## monoclinic ScIn2BN4 in C2/m
MACE-MPA-0 (machine-learned potential) results
formation energy from the elements: 0.09 eV/atom

## rhombohedral Hf3ZrCN3 in R3m
DFT-LDA results
formation energy from the elements: -2.10 eV/atom

## orthorhombic KGe3P3 in Pmc21
SevenNet-l3i5 (machine-learned potential) results
formation energy from the elements: -0.23 eV/atom

## monoclinic Pt4B3 in C2/c
PET-OMat-S (machine-learned potential) results
formation energy from the elements: -0.09 eV/atom

## monoclinic Ga7AlN3As5 in Cm
PBE+D3(BJ) results
remark: doubtful: it includes the strain energy of another functional's geometry
formation energy from the elements: -0.17 eV/atom

## Pb2WO5 in C2/m
r²SCAN results
remark: doubtful: it includes the strain energy of another functional's geometry
formation energy from the elements: -1.90 eV/atom

## orthorhombic YSc2In2N5 in Immm
GGA-PBE results
formation energy from the elements: -0.91 eV/atom

## rhombohedral SnHgS2 in R-3m
GGA-PBE results
remark: doubtful: it includes the strain energy of another functional's geometry
formation energy from the elements: -0.20 eV/atom

## rhombohedral Fe2Co3Pd3 in R-3m
PW91 results
remark: doubtful: it includes the strain energy of another functional's geometry
formation energy from the elements: 0.08 eV/atom

## trigonal InAsO4 in P3121
GGA-PBE results
remark: doubtful: it includes the strain energy of another functional's geometry
formation energy from the elements: -1.17 eV/atom
experiment: InAsO4 (phase not stated): formation enthalpy -233.8 kcal/mol, or -1.69 eV/atom (298 K)

## A15 V3Pd
DFT-LDA results
formation energy from the elements: -0.16 eV/atom

## CoNi2Si6 in I4/mmm
PW91 results
formation energy from the elements: -0.40 eV/atom

## Ca2ZrSnO6 in P4/mmm
MACE-MPA-0 (machine-learned potential) results
formation energy from the elements: -2.72 eV/atom

## monoclinic HfCu in Cm
PW91 results
remark: doubtful: it includes the strain energy of another functional's geometry
formation energy from the elements: -0.12 eV/atom

## rhombohedral NbTaCSi in R3m
GGA-PBEsol results
formation energy from the elements: -0.47 eV/atom

## KLiPbN2 in P-4m2
GGA-PBEsol results
remark: doubtful: it includes the strain energy of another functional's geometry
formation energy from the elements: 0.24 eV/atom

## TiTa2NbO8 in C2/m
GGA-PBE results
formation energy from the elements: -2.68 eV/atom

## HfSeTe, 2D sheet
GGA-PBEsol results
formation energy from the elements: -0.90 eV/atom

## rhombohedral Fe3PtNi4 in R-3m
MACE-MPA-0 (machine-learned potential) results
formation energy from the elements: -0.05 eV/atom

## Cd2HgSe3 in I-4m2
GGA-PBE results
formation energy from the elements: -0.50 eV/atom

## rhombohedral PbTi2HfO6 in R32
r²SCAN results
remark: doubtful: it includes the strain energy of another functional's geometry
formation energy from the elements: -2.72 eV/atom

## monoclinic Ni3Cu5 in Cm
MACE-MPA-0 (machine-learned potential) results
formation energy from the elements: 0.02 eV/atom

## Al5P4As in I-4
r²SCAN results
formation energy from the elements: -0.72 eV/atom

## CdHgC2S6 in R-3
PET-OMat-S (machine-learned potential) results
formation energy from the elements: 0.15 eV/atom

## rhombohedral Hf3VWC5 in R3m
r²SCAN results
formation energy from the elements: -0.78 eV/atom

## monoclinic InGa5P6 in Cm
GGA-PBE results
formation energy from the elements: -0.38 eV/atom

## orthorhombic ScPb2NbO6 in Pmm2
SevenNet-0+D3(BJ) (machine-learned potential) results
formation energy from the elements: -2.33 eV/atom

## Sn4SSe7 in P3m1
GGA-PBEsol results
remark: doubtful: it includes the strain energy of another functional's geometry
formation energy from the elements: -0.36 eV/atom

## orthorhombic In3AlP3Bi in Amm2
PET-OMat-S (machine-learned potential) results
remark: doubtful: it relaxed to a cell whose proportions differ from the given one's by over 8%
formation energy from the elements: -0.02 eV/atom

## In3Ga in Cmmm
PET-OMat-S (machine-learned potential) results
formation energy from the elements: 0.02 eV/atom

## orthorhombic Sr2Tl2NP in Pmmm
r²SCAN results
formation energy from the elements: -0.18 eV/atom

## hexagonal BaSrZr2S6 in P-6m2
GGA-PBE results
formation energy from the elements: -1.77 eV/atom